cyclo[CH(CH2CH3)CH2CH2CH2CH2CH2]* + * → cyclo[C(CH2CH3)CH2CH2CH2CH2CH2]* + H* over Ru(10-11) was studied in harmonic transition-state theory on optB88-vdW//rev-vdW-DF2 (remark: the same calculation in rev-vdW-DF2 missed its lab check on barriers), where its log10 of the forward rate constant in s⁻¹ (200 °C) equals 3.4, its log10 of the forward rate constant in s⁻¹ (300 °C) equals 5.0, its log10 of the forward rate constant in s⁻¹ (400 °C) equals 6.1, its log10 of the backward rate constant in s⁻¹ (300 °C, per site at unit coverages) equals 6.4 and its log10 of the reaction probability per collision from the gas (300 °C) equals -1.8.

Within harmonic transition-state theory on RPBE//rev-vdW-DF2, Al(CH3)Br(a) → Al(CH3)(a) + Br(a) on the Mo(111) facet is found to have a log10 of the forward rate constant in s⁻¹ (200 °C) of 11.3, a log10 of the forward rate constant in s⁻¹ (300 °C) of 11.5, a log10 of the forward rate constant in s⁻¹ (400 °C) of 11.6 and a log10 of the backward rate constant in s⁻¹ (300 °C, per site at unit coverages) of 8.4.

Within harmonic transition-state theory on optB88-vdW//rev-vdW-DF2, PFO(a) → PO(a) + F(a) on the Ir(111) facet (remark: the same calculation in rev-vdW-DF2 missed its lab check on barriers) is found to have a log10 of the forward rate constant in s⁻¹ (200 °C) of 3.5, a log10 of the forward rate constant in s⁻¹ (300 °C) of 5.2, a log10 of the forward rate constant in s⁻¹ (400 °C) of 6.5 and a log10 of the backward rate constant in s⁻¹ (300 °C, per site at unit coverages) of 9.5.

the reaction (CH3)2NNH2* → CH3N(CH2)NH2* + H* on Rh(111) was studied in harmonic transition-state theory on r2SCAN+rVV10//rev-vdW-DF2 (remark: the same calculation in rev-vdW-DF2 missed its lab check on barriers; the slab's lower magnetic state isn't used), where its log10 of the forward rate constant in s⁻¹ (200 °C) equals 6.8, its log10 of the forward rate constant in s⁻¹ (300 °C) equals 7.8, its log10 of the forward rate constant in s⁻¹ (400 °C) equals 8.5, its log10 of the backward rate constant in s⁻¹ (300 °C, per site at unit coverages) equals 4.3 and its log10 of the reaction probability per collision from the gas (300 °C) equals 0.0.